DFT results

Pt<sub>Si</sub> in platinum monosilicide (Pnma, #62) was studied in LAK + defect scattering theory (remark: not checked against measurements; the crystal distorts easily, so it may depend on the cell), where its Tr(Δρ<sub>0</sub>)/(3c) (c → 0) equals 19.4 μΩ cm per at.%.

Cr-doped m-ZrO<sub>2</sub> (P21/c), 6.25 cat% Cr, with 1.56% compensating O vacancies (0 GPa, Zr<sub>30</sub>Cr<sub>2</sub>O<sub>63</sub> quasirandom supercell, single configuration) was studied in r2SCAN+rVV10, where its average Z*<sub>Born</sub>(Cr) equals 3.40 e, its average Z*<sub>Born</sub>(Zr) equals 5.28 e and its average Z*<sub>Born</sub>(O) equals -2.62 e.

Within r2SCAN+rVV10, the clean RuAl(110) surface after uptake of 12.0 Cl atoms/nm² (1.00 nm² surface cell) (remark: a rebuilt layer, which a real surface needn't reach; r2SCAN+rVV10's magnetism here may be an artefact) is found to have a q_Ru from Bader analysis before modification, averaged over surface Ru that will bond to 1 added Cl of -1.83 e, a final-state mean Bader charge of surface ruthenium bonded to 1 added Cl of -1.00 e, an average backbond length to Al before the modification for surface Ru bound to 1 of the added Cl (intact backbonds only) of 2.577 Å and a final mean length of surviving Ru–Al back bonds at surface Ru coordinated by 1 added Cl of 2.607 Å.

Within rev-vdW-DF2//r2SCAN+rVV10, Si<sub>2</sub>H<sub>6</sub> adsorbed on α-cristobalite SiO<sub>2</sub>(101) with 4.9 × 10¹⁴ single silanols per cm² (adsorbed as the whole molecule, 0.61 per square nanometre) (remark: the same calculation in r2SCAN+rVV10 missed its lab check) is found to have an adsorbate binding energy E<sub>b</sub> (more negative = stronger binding) of -0.31 eV.

Within r2SCAN meta-GGA, the C<sub>O</sub>–v<sub>O</sub> center in m-hafnium dioxide (charge state -2, at the O site coordinated by 4 Hf at 2.14–2.25 Å) is found to have a Bader charge of one O atom 2.9 Å from the defect center (higher value of the 2 types at that distance) of -1.29 e, an O Bader charge averaged over 2 atoms located 3.0 Å from the center of the defect of -1.36 e, a Bader atomic charge at a single O site (distance to defect centre: 3.1 Å) of -1.35 e, a Bader charge on a single Hf atom at 3.2 Å from the defect centre, the lower of 2 distinct values there of 2.41 e, a Bader charge of one Hf atom 3.2 Å from the defect center (higher value of the 2 types at that distance) of 2.52 e and a Bader atomic charge at a single O site (distance to defect centre: 3.3 Å) of -1.31 e.

Within transition-state theory with Eckart tunneling on ωB97M-V//ωB97X-D3(BJ), the gas-phase reaction Mo(cyclo[CH2CHCHCHCHCHCH])(CO)2 + C6H5OH → MoH(cyclo[CH2CHCHCHCHCHCH])(OC6H5)(CO)2 (second reactant: a molecular model of a phenolic hydroxyl; surface modeled: an oxidised carbon mask, or a resist) (remark: not checked against measurements) is found to have a log10 of the ratio of reaction rate to collision rate at 100 °C in the high-pressure limit of -7.1, a log10 of the ratio of reaction rate to collision rate at 200 °C in the high-pressure limit of -7.1, a log10 of the ratio of reaction rate to collision rate at 300 °C in the high-pressure limit of -7.0 and a log10 of the ratio of reaction rate to collision rate at 400 °C in the high-pressure limit of -6.9.

Within transition-state theory on optB88-vdW//r2SCAN+rVV10, MoCl5 adsorbed on a full inhibitor layer of acetic acid (bound by AcOH + OH* → C2H3O2* + H2O; 3.9 per nm²), less one molecule per cell, on amorphous Ta<sub>2</sub>O<sub>5</sub> surface bearing 4.7 OH groups per nm² (1.27 nm² periodic slab, gas held at 10 Pa) (remark: not checked against measurements; one patch of a glass that a learned potential made; the slab has a lower form; with estimated vibrations) is found to have a lg θ<sub>eq</sub> for molecular adsorption at 400 °C, with no reactions considered of -0.5.

Within ωB97M-V//ωB97X-D3(BJ), the dissociation of MoH<sub>2</sub>Cl<sub>4</sub> into MoH<sub>2</sub>Cl<sub>3</sub> and Cl in the gas phase (remark: not checked against measurements; the neutral has a lower form) is found to have a BDE(0 K) of 1.72 eV.

An O atom (bonded to 2 In and 2 Zn; 3.28 Å from the defect) at interstitial H (charge +1; as a hydroxyl; nearest metals Zn at 2.4 Å, In at 2.5 Å, Zn at 2.8 Å, Zn at 2.9 Å and Ga at 3.2 Å) in low-density a-InGaZnO<sub>4</sub> model with ρ = 4.75 g·cm⁻³ was studied in r2SCAN meta-GGA (remark: not checked against measurements; a learned potential made the glass; includes a lasting rearrangement of the glass; without the cell's charged background, about 0.2 eV higher per unit of positive charge; with the core hole its sign may differ), where its initial-state O 1s core-level shift (CLS) from the mean O binding energy in the defect-free film equals 0.23 eV and its initial-state O 1s core-level shift (CLS) from the same atom's binding energy in the pristine structure equals 0.25 eV.

N<sub>S</sub> in 2H-tungsten(IV) sulfide was studied in HSE06 hybrid DFT (remark: may be too deep; not checked against measurements), where its (0/-) CTL above the VBM equals 0.32 eV and its (0/-) CTL below the CBM equals 1.27 eV.

gaseous NFBr2⁻ (doublet, much stretched, anion of: dibromofluoroamine) was studied in ωB97X-D3(BJ), where its d(N–F) equals 1.377 Å and its d<sub>min</sub>(N–Br) equals 1.887 Å.

The reaction Si-O + NH3 → Si-NH2 + H-O of one molecule with one Si-O bond in MgSiO<sub>3</sub> (amorphous) (one representative bond, r = 1.61 Å, attacked atom Si (neighbors O ×4), leaving atom O (neighbors Si ×1, Mg ×3, angles to the bond 82°/99°/113°)) was studied in r2SCAN+rVV10 (remark: barely checked against measurements; a learned potential made the glass; other bonds change too; probably about 0.2 eV too low, to judge by coupled cluster on molecules; the search is unsure in glasses with a metal; includes the molecule's move from another atom, where it may react more easily; the attacked bond doesn't fully break), where its reaction barrier measured from the molecule's most stable state beside the bond equals 1.61 eV.